First-principles data

Task: estimate the r²SCAN result for a chlorine-for-selenium substitution (ClSe) in ordered CdS₀.₂₅Se₀.₂₅Te₀.₅ [#121] (substitution level 1/4).
Answer: unit-cell edge length a 6.352 Å, lattice constant c 12.44 Å, average distance from the dopant site to its 4 nearest neighbors 2.851 Å and per-atom volume change ΔV/V_0 1.151 %

Task: estimate the r²SCAN result for N substituting for O in NaPt3O4 [Pm-3n] (1 in 16).
Answer: unit-cell edge length a 5.699 Å, average distance from the dopant site to its 3 nearest neighbors 1.942 Å and per-atom volume change ΔV/V_0 -0.017 %

Q: What does HSE06 give for Pb substituting for Si in CdSiP2 [I-42d] (1 in 8)?
A: The unit-cell edge length a is 5.732 Å, the lattice constant c is 10.66 Å, the average distance from the dopant site to its 4 nearest neighbors is 2.556 Å and the per-atom volume change ΔV/V_0 is 2.994 %.

Q: What does r²SCAN give for Sc₂CuSe [#63]?
A: The unit-cell edge length a is 3.719 Å, the unit cell dimension b is 21.27 Å, the lattice constant c is 3.863 Å, the mass density is 5.052 g/cm^3, the average distance from each atom to its closest neighbor is 2.676 Å and the minimum nearest-neighbour distance is 2.565 Å.

Q: What does r²SCAN give for VRh3 [Pm-3m]?
A: The unit-cell edge length a is 3.774 Å, the mass density is 11.11 g/cm^3, the average distance from each atom to its closest neighbor is 2.668 Å and the minimum nearest-neighbour distance is 2.668 Å.
Measurements on it find a = 3.795 Å (L1_2).

Task: estimate the r²SCAN result for ScMoCr4 [F-43m].
Answer: unit-cell edge length a 6.889 Å

Q: What does r²SCAN give for LaAlO₃ (lanthanum aluminium oxide) [#15]?
A: The unit-cell edge length a is 10.32 Å, the unit cell dimension b is 9.909 Å, the lattice constant c is 5.810 Å, the mass density is 4.933 g/cm^3, the average distance from each atom to its closest neighbor is 1.872 Å and the cell angle beta (conventional cell) is 104.2 °.
In the lab, LaAlO3 (perovskite, R-3c) shows a density of 6.532 g/cm³ (from unit-cell volume).

Task: estimate the r²SCAN result for Ti2Co2Cu2GaAl [P-4m2].
Answer: unit-cell edge length a 4.150 Å, lattice constant c 5.889 Å, mass density 7.160 g/cm^3, average distance from each atom to its closest neighbor 2.539 Å and mean separation ⟨d⟩ between aluminum and its 8 closest neighbors 2.536 Å